First-principles data

formula	space group	system	functional	largest atomic spin magnetic moment [μ_B]
Ga2V2O7	C2/m	(010) surface, 8.5 Å film	HISS	0.819